O/Sc(1 ML)/Hf(0001)
functional: the mean of r2SCAN and BEEF-vdW
remark: may be unconverged
Φ(1/4 ML) − Φ(clean): -0.20 eV